## amorphous Ga-Zn-O with Ga:Zn = 2:1, Ga atom (bonded to 4 O; 3.39 Å from the defect) at interstitial H (charge -1; as a hydroxyl; nearest metals Zn at 2.3 Å, Ga at 2.5 Å, Ga at 3.1 Å, Zn at 3.4 Å and Ga at 3.4 Å)
HSE06 on r²SCAN geometries results
remark: such values missed their lab check; a learned potential made the glass; metals trap two of the electrons
C_Q(⁷¹Ga): -17.3 MHz

## amorphous In-Ga oxide (In:Ga = 1:5), Ga atom (bonded to 4 O at 1.79 to 1.92 Å), defect-free, quenched sample 3
r2SCAN results
remark: such values missed their lab check; a learned potential made the glass
C_Q(⁷¹Ga): 14.3 MHz
EFG asymmetry parameter η: 0.58

## amorphous indium gallium zinc oxide with an atomic ratio of In:Ga:Zn = 1:3:2, Ga atom (bonded to 4 O; to 5 O without the defect; 2.34 Å from the defect) at an O vacancy (charge +2; the missing O was bonded to 3 Ga and 1 Zn; nearest metals Ga at 2.1 Å, Ga at 2.3 Å, Ga at 2.3 Å, Zn at 2.4 Å and Ga at 3.0 Å)
r2SCAN results
remark: such values missed their lab check; a learned potential made the glass; the sign means little, as η is near 1
C_Q(⁷¹Ga): 18.3 MHz
EFG asymmetry parameter η: 0.94

## non-crystalline Ga2O3, Ga atom (bonded to 5 O; 2.54 Å from the defect) at interstitial H (charge -1; as a hydroxyl; nearest metals Ga at 2.5 Å, Ga at 2.5 Å, Ga at 2.7 Å, Ga at 3.2 Å and Ga at 3.2 Å)
LAK on r²SCAN geometries results
remark: such values missed their lab check; a learned potential made the glass; metals trap two of the electrons
C_Q(⁷¹Ga): -14.8 MHz

## amorphous indium gallium zinc oxide with an atomic ratio of In:Ga:Zn = 2:3:1, Ga atom (bonded to 4 O; 3.08 Å from the defect) at an O vacancy holding one H (charge -1; as H on metal; the missing O was bonded to 1 In, 1 Ga and 1 Zn; nearest metals In at 1.8 Å, Zn at 2.1 Å, Ga at 2.3 Å, In at 3.2 Å and In at 3.3 Å)
HSE06 on r²SCAN geometries results
remark: such values missed their lab check; a learned potential made the glass; it may ionize in a larger cell; metals trap two of the electrons, and in HSE06 such forms are almost never as stable as charge +1; includes a lasting rearrangement of the glass
C_Q(⁷¹Ga): -16.8 MHz

## amorphous In-Ga-O with In:Ga = 1:2, Ga atom (bonded to 5 O; to 4 O without the defect; 3.84 Å from the defect) at interstitial H (charge -1; as a hydroxyl; nearest metals Ga at 2.4 Å, In at 2.8 Å, Ga at 2.9 Å, Ga at 3.1 Å and Ga at 3.4 Å)
r2SCAN results
remark: such values missed their lab check; a learned potential made the glass; metals trap two of the electrons, and in HSE06 such forms are almost never as stable as charge +1
C_Q(⁷¹Ga): -27.2 MHz
EFG asymmetry parameter η: 0.74

## amorphous indium gallium zinc oxide with an atomic ratio of In:Ga:Zn = 3:2:1, Ga atom (bonded to 4 O; 2.57 Å from the defect) at interstitial H (charge -1; as a hydroxyl; nearest metals In at 2.4 Å, Zn at 2.4 Å, In at 2.5 Å, Ga at 2.6 Å and In at 3.1 Å)
r2SCAN results
remark: such values missed their lab check; a learned potential made the glass; metals trap two of the electrons, and in HSE06 such forms are almost never as stable as charge +1
C_Q(⁷¹Ga): 13.8 MHz
EFG asymmetry parameter η: 0.69

## amorphous Ga-Zn-O with Ga:Zn = 5:1, Ga atom (bonded to 5 O; to 6 O without the defect; 3.85 Å from the defect) at interstitial H (charge -1; as a hydroxyl; nearest metals Zn at 2.2 Å, Ga at 2.6 Å, Ga at 2.7 Å, Ga at 2.8 Å and Ga at 2.9 Å)
r2SCAN results
remark: such values missed their lab check; a learned potential made the glass; metals trap two of the electrons; includes a lasting rearrangement of the glass
C_Q(⁷¹Ga): 24.2 MHz
EFG asymmetry parameter η: 0.48

## amorphous Ga-Zn-O with Ga:Zn = 1:1, Ga atom (bonded to 4 O; 2.86 Å from the defect) at interstitial H (charge -1; as H on metal; nearest metals Zn at 1.6 Å, Zn at 1.8 Å, Ga at 2.9 Å, Zn at 3.2 Å and Zn at 3.3 Å)
r2SCAN results
remark: such values missed their lab check; a learned potential made the glass; usually not the lowest form at this charge; the sign means little, as η is near 1
C_Q(⁷¹Ga): -10.5 MHz
EFG asymmetry parameter η: 0.93

## amorphous indium gallium zinc oxide with an atomic ratio of In:Ga:Zn = 3:1:1, Ga atom (bonded to 4 O at 1.78 to 1.88 Å), defect-free, melt-quenched sample 6
r2SCAN results
remark: such values missed their lab check; a learned potential made the glass
C_Q(⁷¹Ga): 12.8 MHz
EFG asymmetry parameter η: 0.81

## amorphous indium gallium zinc oxide with an atomic ratio of In:Ga:Zn = 1:4:1, Ga atom (bonded to 5 O at 1.88 to 2.12 Å), defect-free, melt-quenched sample 4
HSE06 on r²SCAN geometries results
remark: such values missed their lab check; a learned potential made the glass; the sign means little, as η is near 1
C_Q(⁷¹Ga): -10.3 MHz

## amorphous In-Ga-O with In:Ga = 2:1, Ga atom (bonded to 4 O; 3.67 Å from the defect) at interstitial H (charge -1; as H on metal; nearest metals In at 1.7 Å, Ga at 2.6 Å, In at 2.8 Å, In at 3.0 Å and In at 3.4 Å)
r2SCAN results
remark: such values missed their lab check; a learned potential made the glass; usually not the lowest form at this charge; includes a lasting rearrangement of the glass
C_Q(⁷¹Ga): 25.8 MHz
EFG asymmetry parameter η: 0.18

## amorphous In-Ga-O with In:Ga = 1:1, Ga atom (bonded to 4 O; 3.29 Å from the defect) at interstitial H (charge -1; as H on metal; nearest metals In at 1.8 Å, In at 2.1 Å, In at 3.1 Å, Ga at 3.3 Å and Ga at 3.3 Å)
HSE06 on r²SCAN geometries results
remark: such values missed their lab check; a learned potential made the glass; usually not the lowest form at this charge; includes a lasting rearrangement of the glass
C_Q(⁷¹Ga): 27.2 MHz

## amorphous indium gallium zinc oxide with an atomic ratio of In:Ga:Zn = 1:2:1, Ga atom (bonded to 4 O; 3.13 Å from the defect) at an O vacancy holding two H (charge 0; as two H on metals; the missing O was bonded to 2 Ga and 1 Zn; nearest metals Ga at 1.7 Å, Zn at 2.6 Å, Ga at 2.6 Å, Ga at 3.1 Å and Ga at 3.1 Å)
LAK on r²SCAN geometries results
remark: such values missed their lab check; a learned potential made the glass; includes a lasting rearrangement of the glass
C_Q(⁷¹Ga): 8.0 MHz

## amorphous indium gallium zinc oxide with an atomic ratio of In:Ga:Zn = 2:1:3, Ga atom (bonded to 4 O at 1.80 to 1.88 Å), defect-free, melt-quenched sample 7
HSE06 on r²SCAN geometries results
remark: such values missed their lab check; a learned potential made the glass
C_Q(⁷¹Ga): -14.1 MHz